Calculated properties

## TaW3S5Te3 [Pm], Br_S (site 2 of 5), 1 of 10 replaced
rVV10 results
density of states N(E) averaged over approximately EF ± 0.4 eV: 0.333 states/eV per atom

## Y6GaSn2 [P-62m], neutral Ga_Sn, simulation box of 27 atoms
DFT-PBEsol results
density of states N(E) averaged over approximately EF ± 0.4 eV: 1.371 states/eV per atom

## NiAu2In [P4/mmm], Pt_Au, 1 of 16 replaced
DFT-HSE06 results
density of states N(E) averaged over approximately EF ± 0.4 eV: 0.351 states/eV per atom

## Pd2In3 [P-3m1], Sn substituting for Pd, 16.7% Sn
DFT-HSE06 results
density of states N(E) averaged over approximately EF ± 0.4 eV: 0.303 states/eV per atom

## Nb2RuCo3 [P6_3/mmc]
DFT-PBEsol results
density of states N(E) averaged over approximately EF ± 0.4 eV: 1.286 states/eV per atom
spin polarization near the Fermi level: -3.53 %
Hill shear modulus: 101.3 GPa
polycrystalline Young's modulus (Hill): 269.3 GPa
stiffness matrix element C11: 430.5 GPa
stiffness matrix element C12: 188.3 GPa

## Ba2Au5Ag5 [Pmmm], Ca_Ba (next to 12 Ag and 6 Au), 1 of 4 replaced
DFT-r2SCAN results
density of states N(E) averaged over approximately EF ± 0.4 eV: 0.359 states/eV per atom

## Rb2NaHgF6 [Fm-3m], O substituting for F, 1 in 24
r2SCAN+SOC results
remark: doubtful: the cells may differ in a second way, such as a distortion that only some of them made, so their differences needn't come from the stated change
density of states N(E) averaged over approximately EF ± 0.4 eV: 0.483 states/eV per atom

## Ti2Ta4Nb [P-1], neutral Ta_Ti, simulation box of 35 atoms
DFT-HSE06 results
density of states N(E) averaged over approximately EF ± 0.4 eV: 1.036 states/eV per atom

## Co2Pt3Ni [P4/mmm], Fe_Co (site 1 of 3), dopant: Fe, 25%
vdW-DF-cx results
density of states N(E) averaged over approximately EF ± 0.4 eV: 1.253 states/eV per atom
spin polarization near the Fermi level: -37.00 %
net spin magnetic moment per cell: 11.63 Bohr magnetons
highest spin moment of any atom: 2.845 Bohr magnetons

## MgIn9Ga2 [P4/mmm], neutral v_In (site 3 of 4), simulation box of 24 atoms
DFT-PBEsol results
density of states N(E) averaged over approximately EF ± 0.4 eV: 0.468 states/eV per atom

## ZrTaSn2Se8 [P2/m], neutral Zr_i, simulation box of 36 atoms
r2SCAN+D3(BJ)+SOC results
density of states N(E) averaged over approximately EF ± 0.4 eV: 0.309 states/eV per atom

## IrZnIn2 [P6_3/mmc], neutral Ne_i, simulation box of 32 atoms
DFT-HSE06 results
density of states N(E) averaged over approximately EF ± 0.4 eV: 0.178 states/eV per atom

## MgGa3 [I4/mmm], Li_Ga (site 1 of 2), dopant: Li, 16.7%
DFT-HSE06 results
density of states N(E) averaged over approximately EF ± 0.4 eV: 0.317 states/eV per atom

## Ni2CuAl [I4/mmm], Ge substituting for Al, 1 in 8
DFT-PBEsol results
density of states N(E) averaged over approximately EF ± 0.4 eV: 0.406 states/eV per atom

## Ti2MoRu [P4/mmm]
DFT-PBEsol results
density of states N(E) averaged over approximately EF ± 0.4 eV: 0.838 states/eV per atom

## Pd8Zn2P [P4/mmm]
DFT-HSE06 results
density of states N(E) averaged over approximately EF ± 0.4 eV: 0.419 states/eV per atom

## Zr3C2S [P63/mmc], neutral Zr vacancy (3-fold site), 48-atom cell
SOGGA results
density of states N(E) averaged over approximately EF ± 0.4 eV: 0.211 states/eV per atom

## AgIn2Sn2 [I4mm], neutral In vacancy (next to 4 Ag, 4 In and 4 Sn), 25-atom cell
DFT-HSE06 results
density of states N(E) averaged over approximately EF ± 0.4 eV: 0.380 states/eV per atom

## TiV5Sn2 [P-4m2], Al_Sn, 1 of 8 replaced
DFT (LDA) results
density of states N(E) averaged over approximately EF ± 0.4 eV: 1.446 states/eV per atom

## Hf4S3Se4Te [P3m1]
rVV10 results
density of states N(E) averaged over approximately EF ± 0.4 eV: 0.218 states/eV per atom

## La2ZnN2 [I4/mmm], O substituting for N, 1 in 10
SOGGA results
remark: doubtful: the cells may differ in a second way, such as a distortion that only some of them made, so their differences needn't come from the stated change
density of states N(E) averaged over approximately EF ± 0.4 eV: 0.297 states/eV per atom

## ordered W0.5Mo1.5N [P-4m2]
DFT-HSE06 results
density of states N(E) averaged over approximately EF ± 0.4 eV: 0.485 states/eV per atom

## PtCu3Zn4 [Pmma]
DFT-r2SCAN results
density of states N(E) averaged over approximately EF ± 0.4 eV: 0.281 states/eV per atom

## MgZrAu6 [C2/m], neutral v_Au (next to 8 Au, 2 Mg and 2 Zr), simulation box of 32 atoms
DFT-PBEsol results
density of states N(E) averaged over approximately EF ± 0.4 eV: 0.389 states/eV per atom

## TiCuAl2 [Cm], W_Ti, 1 of 9 replaced
DFT-r2SCAN results
density of states N(E) averaged over approximately EF ± 0.4 eV: 0.594 states/eV per atom

## TaCo2Al [Fm-3m], Nb substituting for Co, 1 in 16
DFT-PBEsol results
density of states N(E) averaged over approximately EF ± 0.4 eV: 0.630 states/eV per atom
spin polarization near the Fermi level: 4.48 %
net spin magnetic moment per cell: 11.36 Bohr magnetons
highest spin moment of any atom: 0.931 Bohr magnetons

## Cu3Au-type CrPt3, Zr_Pt, 1 of 24 replaced
MS1 results
density of states N(E) averaged over approximately EF ± 0.4 eV: 0.850 states/eV per atom
spin polarization near the Fermi level: 54.03 %
highest spin moment of any atom: 3.065 Bohr magnetons

## MoSi2-type Ti2Pd [I4/mmm]
DFT (LDA) results
density of states N(E) averaged over approximately EF ± 0.4 eV: 0.797 states/eV per atom

## Y2RhPt5 [Pbam], neutral v_Pt (site 2 of 3), simulation box of 32 atoms
DFT-PBEsol results
density of states N(E) averaged over approximately EF ± 0.4 eV: 0.757 states/eV per atom

## ordered Ge0.5Si6.5C [Cm]
DFT-HSE06 results
density of states N(E) averaged over approximately EF ± 0.4 eV: 0.044 states/eV per atom

## Hf2Ni9As [P4/mmm], Mo_Hf, 1 of 8 replaced
DFT-PBEsol results
density of states N(E) averaged over approximately EF ± 0.4 eV: 0.541 states/eV per atom

## Fe4CoPt3 [C2/m], Ag_Pt (next to 4 Co and 8 Fe), 1 of 12 replaced
BEEF-vdW results
density of states N(E) averaged over approximately EF ± 0.4 eV: 0.846 states/eV per atom
spin polarization near the Fermi level: -56.13 %
net spin magnetic moment per cell: 55.88 Bohr magnetons
highest spin moment of any atom: 2.907 Bohr magnetons